According to RPBE//rev-vdW-DF2, OH on CoSi(100) with mixed Co/Si termination (simulation cell of 1.17 nm² in the surface plane) (remark: not checked against measurements; the surface itself rearranges; at best metastable in rev-vdW-DF2; lies above a mixture of thinner and denser layers in rev-vdW-DF2) has an integral formation energy per adsorbate at 10.2 nm⁻², H2O(g)/H2(g) references of -0.13 eV. At the RPBE//rev-vdW-DF2 level, an adlayer of Cp on Mo(110) (1.12 nm² cell) (remark: not checked against measurements) shows an integral formation energy per adsorbate at 0.9 nm⁻², CH4(g)/H2(g) references of 5.33 eV, an integral formation energy per adsorbate at 1.8 nm⁻², CH4(g)/H2(g) references of 5.36 eV, an integral formation energy per adsorbate at 2.7 nm⁻², CH4(g)/H2(g) references of 5.51 eV and an integral formation energy per adsorbate at 3.6 nm⁻², CH4(g)/H2(g) references of 5.74 eV. At the RPBE//rev-vdW-DF2 level, an adlayer of NiCp on Al/Ni-terminated NiAl(110) (simulation cell of 0.94 nm² in the surface plane) (remark: not checked against measurements) shows an integral formation energy per adsorbate at 1.1 nm⁻², Ni(s)/CH4(g)/H2(g) references of 6.16 eV, an integral formation energy per adsorbate at 2.1 nm⁻², Ni(s)/CH4(g)/H2(g) references of 6.30 eV, an integral formation energy per adsorbate at 3.2 nm⁻², Ni(s)/CH4(g)/H2(g) references of 6.62 eV and an integral formation energy per adsorbate at 4.3 nm⁻², Ni(s)/CH4(g)/H2(g) references of 7.16 eV. At the rev-vdW-DF2 level, NH2/PtSi(011), Si-terminated (axes b < a < c) (simulation cell of 1.58 nm² in the surface plane) (remark: not checked against measurements; lies above a mixture of thinner and denser layers in rev-vdW-DF2) shows an integral formation energy per adsorbate at 5.7 nm⁻², NH3(g)/H2(g) references of -1.02 eV and an integral formation energy per adsorbate at 6.3 nm⁻², NH3(g)/H2(g) references of -0.92 eV. At the RPBE//rev-vdW-DF2 level, adsorbed CH on the (211) surface of rhodium (simulation cell of 1.07 nm² in the surface plane) shows an integral formation energy per adsorbate at 0.9 nm⁻², CH4(g)/H2(g) references of 1.03 eV, an integral formation energy per adsorbate at 3.7 nm⁻², CH4(g)/H2(g) references of 1.01 eV, an integral formation energy per adsorbate at 5.6 nm⁻², CH4(g)/H2(g) references of 1.04 eV, an integral formation energy per adsorbate at 7.5 nm⁻², CH4(g)/H2(g) references of 1.15 eV, an integral formation energy per adsorbate at 9.4 nm⁻², CH4(g)/H2(g) references of 1.30 eV and an integral formation energy per adsorbate at 11.2 nm⁻², CH4(g)/H2(g) references of 1.44 eV. At the r²SCAN+rVV10//rev-vdW-DF2 level, an adlayer of atomic C on Ir(111) (1.03 nm² cell) shows an integral formation energy per adsorbate at 11.6 nm⁻², CH4(g)/H2(g) references of 2.66 eV and an integral formation energy per adsorbate at 12.6 nm⁻², CH4(g)/H2(g) references of 2.83 eV. At the r²SCAN+rVV10//rev-vdW-DF2 level, an adlayer of N(CH3)2 on Al/Co-terminated CoAl(110) (0.91 nm² cell) (remark: not checked against measurements; the program warned about an electronic state; the slab's lower magnetic state isn't used) shows an adlayer formation energy per adsorbate at 5.5 nm⁻², from CH4(g), NH3(g) and H2(g) of 1.92 eV. According to RPBE//rev-vdW-DF2, an atomic N adlayer on Si-terminated HfSi(210) (b < c < a) (simulation cell of 1.07 nm² in the surface plane) (remark: not checked against measurements; the surface itself rearranges; may be far too high, as forms that rebuild the surface were set aside) has a ΔEf per adsorbate at 15.9 nm^-2 vs. N2(g), mean of -0.65 eV and a ΔEf per adsorbate at 16.8 nm^-2 vs. N2(g), mean of -0.58 eV. At the optB88-vdW//rev-vdW-DF2 level, an adlayer of atomic F on Al/Ir-terminated IrAl(110) (1.02 nm² cell) (remark: not checked against measurements; the surface itself rearranges) shows a ΔEf per adsorbate at 3.9 nm^-2 vs. F2(g), mean of -3.57 eV, a ΔEf per adsorbate at 5.9 nm^-2 vs. F2(g), mean of -3.55 eV, a ΔEf per adsorbate at 7.8 nm^-2 vs. F2(g), mean of -3.53 eV and a ΔEf per adsorbate at 9.8 nm^-2 vs. F2(g), mean of -3.54 eV. At the RPBE//rev-vdW-DF2 level, the SiH adlayer on the Si-terminated ZrSi2(021) surface (c < a < b) (simulation cell of 0.92 nm² in the surface plane) (remark: not checked against measurements; lies above a mixture of thinner and denser layers in rev-vdW-DF2) shows an integral formation energy per adsorbate at 4.4 nm⁻², SiH4(g)/H2(g) references of -0.20 eV. According to RPBE//rev-vdW-DF2, atomic C adlayer on Si/Ti-terminated Ti5Si3(0001) (simulation cell of 1.44 nm² in the surface plane) (remark: not checked against measurements; the program warned about an electronic state) has an integral formation energy per adsorbate at 0.7 nm⁻², CH4(g)/H2(g) references of -0.78 eV. According to rev-vdW-DF2, an atomic C adlayer on the Mo/Si-terminated (110) surface of tetragonal MoSi2 (simulation cell of 1.25 nm² in the surface plane) (remark: not checked against measurements; lies above a mixture of thinner and denser layers in rev-vdW-DF2) has an integral formation energy per adsorbate at 4.8 nm⁻², CH4(g)/H2(g) references of 1.99 eV. At the optB88-vdW//rev-vdW-DF2 level, adsorbed CHC on the (10-15) surface of ruthenium (simulation cell of 1.35 nm² in the surface plane) (remark: the surface itself rearranges) shows an integral formation energy per adsorbate at 11.1 nm⁻², CH4(g)/H2(g) references of 2.57 eV. At the rev-vdW-DF2 level, NH2 on RhAl(110) with mixed Al/Rh termination (simulation cell of 1.01 nm² in the surface plane) (remark: not checked against measurements; the surface itself rearranges; at best metastable in rev-vdW-DF2; a forced packing, past saturation) shows an integral formation energy per adsorbate at 15.8 nm⁻², NH3(g)/H2(g) references of 0.41 eV. According to rev-vdW-DF2, an adlayer of Cp on Si-terminated C54-TiSi2(111) (1.36 nm² cell) (remark: not checked against measurements; the surface itself rearranges) has an integral formation energy per adsorbate at 0.7 nm⁻², CH4(g)/H2(g) references of 5.29 eV and an integral formation energy per adsorbate at 5.1 nm⁻², CH4(g)/H2(g) references of 6.08 eV. At the optB88-vdW//rev-vdW-DF2 level, atomic hydrogen adsorbed as a layer on Cu(111) (simulation cell of 0.9 nm² in the surface plane) shows a ΔEf per adsorbate at 1.1 nm^-2 vs. H2(g), mean of -0.16 eV, a ΔEf per adsorbate at 4.4 nm^-2 vs. H2(g), mean of -0.16 eV, a ΔEf per adsorbate at 6.7 nm^-2 vs. H2(g), mean of -0.16 eV, a ΔEf per adsorbate at 8.9 nm^-2 vs. H2(g), mean of -0.15 eV, a ΔEf per adsorbate at 11.1 nm^-2 vs. H2(g), mean of -0.15 eV and a ΔEf per adsorbate at 13.3 nm^-2 vs. H2(g), mean of -0.16 eV. According to r²SCAN+rVV10//rev-vdW-DF2, a layer of O adatoms on ScSi(010) with Sc/Si termination (c < a < b setting) (simulation cell of 1.16 nm² in the surface plane) (remark: not checked against measurements; the surface itself rearranges) has a ΔEf per adsorbate at 13.8 nm^-2 vs. O2(g), mean of -4.45 eV. According to RPBE//rev-vdW-DF2, P adlayer on MnP-structured RhSi(011), Si-terminated, indexed in the b < a < c axis setting (simulation cell of 1.58 nm² in the surface plane) (remark: not checked against measurements; at best metastable in rev-vdW-DF2; lies above a mixture of thinner and denser layers in rev-vdW-DF2) has an integral formation energy per adsorbate at 15.8 nm⁻², PH3(g)/H2(g) references of -0.03 eV. According to RPBE//rev-vdW-DF2, a Cp adlayer on Si-terminated NbSi2(10-12) (simulation cell of 2.05 nm² in the surface plane) (remark: not checked against measurements) has an integral formation energy per adsorbate at 3.9 nm⁻², CH4(g)/H2(g) references of 7.12 eV, an integral formation energy per adsorbate at 4.4 nm⁻², CH4(g)/H2(g) references of 7.32 eV and an integral formation energy per adsorbate at 5.9 nm⁻², CH4(g)/H2(g) references of 7.92 eV. At the r²SCAN+rVV10//rev-vdW-DF2 level, γ-TiAl(110) (Al termination) with a CH3CH(CH2)CH3 adlayer (simulation cell of 1.37 nm² in the surface plane) (remark: not checked against measurements; the slab's lower magnetic state isn't used) shows an integral formation energy per adsorbate at 0.7 nm⁻², CH4(g)/H2(g) references of 2.74 eV. At the rev-vdW-DF2 level, adsorbed layer of Br atoms on Si-terminated Mo5Si3(110) (simulation cell of 1.01 nm² in the surface plane) (remark: not checked against measurements; the surface itself rearranges) shows a ΔEf per adsorbate at 9.9 nm^-2 vs. Br2(g), mean of -1.28 eV. According to rev-vdW-DF2, OH on Al3Sc(111) with mixed Al/Sc termination (simulation cell of 1.16 nm² in the surface plane) (remark: not checked against measurements; the surface itself rearranges) has an integral formation energy per adsorbate at 14.6 nm⁻², H2O(g)/H2(g) references of -1.33 eV. At the RPBE//rev-vdW-DF2 level, an adlayer of acac on Si-terminated NiSi2(111) (1.54 nm² cell, acac: acetylacetonate) (remark: not checked against measurements) shows an adlayer formation energy per adsorbate at 0.7 nm⁻², from CH4(g), H2O(g) and H2(g) of 5.87 eV, an adlayer formation energy per adsorbate at 1.3 nm⁻², from CH4(g), H2O(g) and H2(g) of 5.92 eV, an adlayer formation energy per adsorbate at 2.0 nm⁻², from CH4(g), H2O(g) and H2(g) of 5.97 eV, an adlayer formation energy per adsorbate at 2.6 nm⁻², from CH4(g), H2O(g) and H2(g) of 6.10 eV, an adlayer formation energy per adsorbate at 4.6 nm⁻², from CH4(g), H2O(g) and H2(g) of 6.68 eV and an adlayer formation energy per adsorbate at 5.2 nm⁻², from CH4(g), H2O(g) and H2(g) of 7.11 eV. According to RPBE//rev-vdW-DF2, atomic O adlayer on Co/Si-terminated CoSi2(110) (simulation cell of 1.21 nm² in the surface plane) (remark: not checked against measurements; the surface itself rearranges; lies above a mixture of thinner and denser layers in rev-vdW-DF2) has a ΔEf per adsorbate at 7.4 nm^-2 vs. O2(g), mean of -3.19 eV and a ΔEf per adsorbate at 12.4 nm^-2 vs. O2(g), mean of -3.00 eV.